First-principles data

Si6 Sr1 in Cmcm, No. 63, Al dopant on a Si site (site 2 of 3), substitution level 1/36 by DFT-r2SCAN → energy of substitution -0.31 eV
MnF2 in Pbcn, neutral F vacancy, 24-atom cell by DFT-HSE06 → average nearest-neighbor outward relaxation at the defect site -0.084 Å, greatest distance moved by any host atom 0.158 Å
Sn1 V7 in I4/mmm, No. 139, (1 0 0) surface, 6.4 Å slab by r2SCAN+SOC → D(E) averaged from about 0.2 eV below to about 0.2 eV above EF 1.548 states/eV per atom
Al4 Ir2 Rh1 Ti1 in R-3m, No. 166 by PET-OMat-S (machine-learned potential) (remark: not the ground state) → formation energy from the elements -0.82 eV atom⁻¹
Ir1 Ni5 Rh2 in I4/mmm, No. 139, neutral Ir monovacancy, simulation box of 32 atoms by DFT-PBEsol → D(E) averaged from about 0.4 eV below to about 0.4 eV above EF 1.645 states/eV per atom, spin polarisation in the vicinity of the Fermi level -20.50 %, M_tot per cell 13.43 μB, largest on-site spin moment 0.744 μB
Hf3Co2Cu in P4/mmm, (110) surface, 4.4 Å film by DFT-PBEsol → WF 3.92 eV
MoNi5 in P-62m, V substituting for Mo, 1 in 6 by DFT-PBEsol → energy of substitution -0.56 eV
Pd4 Sc1 Sn2 Y1 in R-3m, No. 166, (11-20) surface, 11.6 Å slab by DFT-r2SCAN → ⟨dNN⟩ 2.749 Å, geometric slab thickness excluding atomic radii 9.711 Å, min. internuclear distance 2.614 Å
Co2 Ti3 in P4/mmm, No. 123, Ni dopant on a Co site (13-fold site), substitution level 1/16 by DFT-r2SCAN (remark: doubtful) → M_tot per cell 11.34 μB
Pt4Zn3Ga in C2/m by r2SCAN+D3(BJ) → D(E) averaged from about 0.4 eV below to about 0.4 eV above EF 0.204 states/eV per atom
Bi5 Te1 Y6 in C2/m, No. 12, (0 1 0) surface, 19.8 Å slab by DFT (LDA) (remark: doubtful: it includes the strain energy of another functional's geometry) → specific surface energy 1.23 J/m2
Ag1 Mg4 Sr1 Zn2 in R-3m, No. 166, Cd dopant on an Ag site, substitution level 1/4 by DFT (LDA) → D(E) averaged from about 0.4 eV below to about 0.4 eV above EF 0.426 states/eV per atom
Sb4SeTe5 in P2/m by r2SCAN+D4 (remark: doubtful: the gap is so narrow that the bands may be inverted) → conduction-band effective mass 0.10 mₑ
Al6 Co2 Cu3 Ni1 in P1, No. 1, Mg dopant on a Cu site (site 2 of 3), substitution level 1/9 by DFT-PBEsol → D(E) averaged from about 0.4 eV below to about 0.4 eV above EF 0.366 states/eV per atom, spin polarisation in the vicinity of the Fermi level -1.56 %, largest on-site spin moment 0.115 μB
CuIn2AsTe2 in I-4m2, (100) surface, 8.7 Å film by GAM → conduction band minimum below the vacuum level 4.00 eV
Ba1 Rh2 Zn1 in R3m, No. 160, neutral interstitial H, pure-element reservoirs, 32-atom supercell by r2SCAN+SOC (remark: doubtful: it includes the strain energy of another functional's geometry) → E_form -0.48 eV